Simulation summary

GGA-PBEsol predicts that Cu1 O7 Si2 Sr2 in P-421m has a largest spin moment on one atom of 0.622 μB. HSE gives a (010)-oriented surface of Au2 La1 Ni1 in Cmcm (d_slab = 14.6 Å) a work function of 2.6 eV. GGA-PBEsol gives hafnium at the cobalt position (Hf_Co) in Heusler TiCo2Al in Fm-3m (1/16 substitution) a density of states within about 0.4 eV of the Fermi level of 0.664 states/eV per atom, a spin polarisation near the Fermi level of 20.40 %, a net spin moment of the cell of 8.794 μB and a largest spin moment on one atom of 0.783 μB. MACE-MPA-0 (machine-learned potential) predicts that a neutral vacancy on the uranium sublattice (V_U) in cesium uranyl chloride in C2/m (36-atom simulation cell, with respect to the elemental phases) has a defect formation energy of 13.9 eV. GGA-PBEsol gives the (010) surface of Cd2HgSeTe2 in Cmc21 (11.7 Å film) a surface energy of 0.2 J/m2. LDA gives Al1 Cr1 in Fd-3m a largest spin moment on one atom of 1.412 μB. LDA gives Ag7 Cu3 in P4/mmm (remark: doubtful: it includes the strain energy of another functional's geometry) an energy of formation of 0.1 eV/atom. HSE gives a (10-10)-oriented surface of Bi2 Sn1 Zr6 in P-62m (d_slab = 6.7 Å) a density of states within about 0.2 eV of the Fermi level of 0.701 states/eV per atom. HSE gives Ag1 Ga1 S1 Te1 in Cc an energy of formation of -0.5 eV/atom. r²SCAN gives a (010)-oriented surface of N2 O1 Zr2 in C2/m (d_slab = 6.4 Å) an ionization energy of 4.5 eV. GGA-PBEsol predicts that a neutral vacancy on the rubidium sublattice (V_Rb) in As3 Be4 Rb1 in P4/mmm (32-atom simulation cell, with respect to the elemental phases) has a defect formation energy of 1.8 eV. BEEF-vdW gives Ti7Al in Fm-3m a density of states within about 0.4 eV of the Fermi level of 1.522 states/eV per atom. TM predicts that C3 V4 in Cmmm has a density of states within about 0.4 eV of the Fermi level of 0.588 states/eV per atom. r2SCAN+SOC predicts that a neutral vacancy on the silver sublattice (V_Ag) in Ag1 Mo1 Pt2 in P4/mmm (32 atoms per supercell) has a density of states within about 0.4 eV of the Fermi level of 0.587 states/eV per atom. r2SCAN+SOC gives Re substituting for Mo (next to 2 V and 6 W) in VW5Mo6 in Immm (1 in 12) a density of states within about 0.4 eV of the Fermi level of 0.453 states/eV per atom. GGA-PBEsol predicts that Ca2 Gd1 Li4 Pb4 Y1 in C2/m has a density of states within about 0.4 eV of the Fermi level of 0.476 states/eV per atom, a spin polarisation near the Fermi level of -14.25 %, a shear modulus (Hill average) of 30.44 GPa, a Young's modulus (Hill average) of 72.26 GPa, a highest zone-centre vibration of the computed cell of 383.8 cm⁻¹ and a largest spin moment on one atom of 7.039 μB. PET-MAD-S 1.6 (machine-learned potential) predicts that Au1 Ca1 Sb1 in P63mc (remark: without LO-TO splitting) has a top optical phonon of 201 cm-1. HSE gives N4 V1 Zr3 in Pm-3m (remark: not the ground state) a density of states within about 0.4 eV of the Fermi level of 0.158 states/eV per atom, a spin polarisation near the Fermi level of -6.42 % and a largest spin moment on one atom of 2.381 μB. HSE predicts that a (010)-oriented surface of ordered CaGa1.5Al0.5 in Cm (d_slab = 4.5 Å) (remark: doubtful) has a density of states within about 0.2 eV of the Fermi level of 0.682 states/eV per atom. rVV10 gives a neutral selenium-on-lead antisite (Se_Pb) (site 2 of 2) in Mg1 Pb2 Se5 Sn2 in Imm2 (30-atom simulation cell, with respect to the elemental phases) (remark: doubtful: it includes the strain energy of another functional's geometry) a defect formation energy of 2.3 eV. r²SCAN gives lanthanum at the strontium position (La_Sr) (site 2 of 2) in Al3 Sr2 Zn1 in Cm (1/8 substitution) a density of states within about 0.4 eV of the Fermi level of 0.360 states/eV per atom. GGA-PBEsol gives the (010) surface of LuSeO3F in P21/m (3.4 Å film) a surface energy of 0.6 J/m2. r²SCAN predicts that lead at the molybdenum position (Pb_Mo) in Mo1 Ni5 in F-43m (1/4 substitution) has a lattice constant a of 6.535 Å, a mean distance from the doped site to its 16 nearest neighbours of 2.810 Å and a change in volume per atom of 3.051 %. HISS gives Ga3 Hf2 W1 in R-3m a calculated band gap of 0.0 eV.